Simulation summary

When MgCd₂Zn₂S₅ (R3m, rhombohedral) is calculated with PBEsol, the ε(0) is 9.

In experiments on unstrained Si3N4 (α, P31c), the static permittivity is 7.68 (CVD, at 35 GHz, density 3.15 g/cm3). We ran PBEsol on alpha-Si₃N₄ (+2.25% shear strain between [0001] and [11-20]) and found that its ε(0) is 8.

When ScCuSe₂ (P-42₁m, tetragonal) (on the lattice of ScCuS2) is calculated with r2SCAN+D3(BJ) (remark: doubtful), the ε(0) is 18.

We ran r2SCAN+D3(BJ)-ATM on Ba₃Sr₃AsP₂Br₃ (Cm, monoclinic) and found that its ε(0) is 12.

When NaO2Cl (C2/c) is calculated with r2SCAN+D3(BJ), the ε(0) is 4.

We ran PBEsol on B₂NP (Pmc2₁, orthorhombic) (remark: doubtful) and found that its ε(0) is 11.

We ran r²SCAN on LiGaSeS (I2₁2₁2₁, orthorhombic) (+0.75% biaxial strain in the (001) plane) and found that its ε(0) is 8.

We ran PBEsol on BaIn₂O₄ (P2₁/m, monoclinic) and found that its ε(0) is 13.